{"formula": "Bi3RbTe6Tl2", "sg": "P-3m1", "xc": "hybrid DFT (HSE06)", "theoretical band gap [eV]": 0.86}
{"formula": "magnesium pyrosulfate", "sg": "P2_1", "xc": "DFT (r2SCAN)", "electronic permittivity by r2SCAN": 2.26}
{"formula": "Ag2CsSe2Tl", "sg": "P-3m1", "xc": "hybrid DFT (HSE06)", "theoretical band gap [eV]": 1.00}
{"formula": "KBaTaSe4", "sg": "P21/m", "xc": "DFT-PBE", "theoretical band gap [eV]": 2.06}